Q: What does DFT-LDA give for CaHgCl$_{2}$ (R$\bar{3}$m) (remark: doubtful: it relaxed to a cell whose proportions differ from the given one's by over 8%)?
A: The ΔE$_{f}$ is -1.8 eV atom⁻¹.

Q: What does DFT (PBEsol) give for KCaAs (P4/nmm)?
A: The calculated energy band gap is 1.4 eV.

Q: What does TPSS give for LaPd$_{2}$Ga (R$\bar{3}$m) (in the LaNi$_{2}$Ga lattice)?
A: The calculated energy band gap is 0.0 eV.

Q: What does PET-OMAD-S (machine-learned potential) give for MgCd4Se5 (I-4m2)?
A: The ΔE$_{f}$ is -0.7 eV atom⁻¹.

Q: What does MACE-MPA-0 (machine-learned potential) give for Sc$_{9}$HfZr$_{2}$ (Immm)?
A: The ΔE$_{f}$ is 0.1 eV atom⁻¹.

Q: What does HSE06+BSE give for LiInF$_{4}$ (Cmmm)?
A: The exciton binding energy (lowest direct state) is 1.602 eV, the lowest bright exciton energy is 5.241 eV and the 589 nm refractive index with excitonic contributions included is 1.564.

Task: estimate the HSE06 hybrid DFT result for SiSn (Cm) (at a pressure of 3 GPa).
Answer: mean atomic volume 26 Å³/atom

Task: estimate the HISS result for MgCuZnCdSe$_{4}$ (I$\bar{4}$).
Answer: mean atomic volume 24 Å³/atom